Crystal & Space group & Theory & Remark & ΔH_mix from the Fm3̄m end members Ni and Pt [meV per atom] \\
\hline
L12 Ni3Pt & Pm-3m & DFT-PBE & doubtful: it includes the strain energy of another functional's geometry & -69.22 \\